Formula & Symmetry & lab value & Method & Result \\
\hline
PbN₂I₂ & No. 12 & - & HSE06 & calculated smallest valence-to-conduction band separation at the same k-point 3.59 eV; calculated E$_{g}$^SOC 2.45 eV; calculated lowest direct energy gap with spin–orbit effects 2.64 eV \\
Ca$_{2}$PoF$_{2}$ & I4/mmm, #139 & - & r²SCAN & calcium electric field gradient (V$_{zz}$) 1.18 ×10²¹ V/m²; quadrupole asymmetry parameter for calcium 0.00; magnitude of the Ca quadrupole coupling constant 1.16 MHz; highest NQR transition frequency for Ca 0.250 MHz; polonium electric field gradient (V$_{zz}$) 1.99 ×10²¹ V/m²; quadrupole asymmetry parameter for polonium 0.00 \\
Ca2Ir3Sn & R-3m & - & r²SCAN & mean atomic volume 19 Å³ per atom \\
Ga$_{7}$Al$_{5}$ & C2/m, #12 & - & r²SCAN & formation enthalpy 0.1 eV atom⁻¹ \\
Na2PbO2 & Pbcn & - & r²SCAN & shortest Pb–O bond length 2.13 Å; shortest Na–O bond length 2.24 Å \\
CaAgBiS$_{3}$ & P2$_{1}$/m, #11 & - & r²SCAN & mean Bader atomic volume of silver 18.3 Å³; mean Bader atomic volume of calcium 14.2 Å³; mean Bader atomic volume of bismuth 21.3 Å³; mean Bader atomic volume of sulfur 29.0 Å³ \\
C$_{11}$H$_{8}$F$_{7}$N$_{2}$O$_{3}$PS & Pc, #7 & - & r2SCAN+rVV10 & ⟨q$_{Bader}$⟩(C) 0.35 e; ⟨q$_{Bader}$⟩(H) 0.15 e; ⟨q$_{Bader}$⟩(P) 3.76 e; ⟨q$_{Bader}$⟩(O) -1.40 e; ⟨q$_{Bader}$⟩(N) -1.42 e; ⟨q$_{Bader}$⟩(S) 3.51 e \\
Rb$_{3}$Tl$_{3}$AgCl$_{8}$ & C2/m, #12 & - & r2SCAN+rVV10 & maximum integrated spin magnetization within an atomic sphere 0.40 Bohr magnetons \\
C$_{5}$H$_{6}$N$_{2}$O$_{2}$S & P$\bar{1}$, #2 & - & r²SCAN & r2SCAN E$_{g}$ w/o SOC 2.68 eV \\
Sr₂UP₃ & No. 12 & - & r2SCAN+rVV10 & shortest U–P bond length 2.77 Å; shortest Sr–P bond length 2.97 Å \\
ordered In$_{0.5}$Al$_{0.5}$Se & Cm, #8 & - & HSE06 & calculated band-gap energy 1.2 eV \\
Tl$_{3}$Sc$_{2}$CrSe$_{6}$ & C2/m, #12 & - & r2SCAN+rVV10 & magnitude of the Cr quadrupole coupling constant 3.23 MHz; highest NQR transition frequency for Cr 1.80 MHz \\
AgAlSnSe$_{4}$ & Imma, #74 & AgAlSnSe4 (tetragonal): band gap = 1.85 eV & HSE06 & calculated band-gap energy 0.6 eV \\
Pd7Al & Fm-3m & - & r²SCAN & B$_{0}$ 186 GPa \\
spinel mercury thiochromite & - & - & r²SCAN & magnitude of the spin contribution to the chromium magnetic moment in the presence of SOC 2.80 Bohr magnetons; net spin magnetic moment including spin–orbit interaction 6.00 μB per formula unit \\
Ti8MoAl2 & C2/m & - & r²SCAN & molybdenum electric field gradient (V$_{zz}$) 7.26 ×10²¹ V/m²; quadrupole asymmetry parameter for molybdenum 0.59; magnitude of the Mo quadrupole coupling constant 3.86 MHz; highest NQR transition frequency for Mo 1.09 MHz; aluminum electric field gradient (V$_{zz}$) -0.59 ×10²¹ V/m²; quadrupole asymmetry parameter for aluminum 0.10 \\